First-principles data

When a Fe interstitial defect in B-tantalum pentoxide (atoms exchanged with reservoirs of the pure elements) is calculated with HSE06 (remark: a lower state may be missing; an unsure finite-size correction; a hybrid suits this metal reservoir poorly; not checked against measurements), the formation energy (charge +6, Fermi level at VBM) is -10.93 eV.
We ran r2SCAN with HSE06 band edges on W on a lattice site in diamond cubic silicon in Fd-3m (best-case growth conditions for incorporation, μ_W = -0.93 eV and μ_Si = 0 eV with the elemental standard states as zero) (remark: the defect may not keep this charge in a larger cell; not checked against measurements) and found that its formation energy (charge -2, Fermi level at VBM) is 7.13 eV.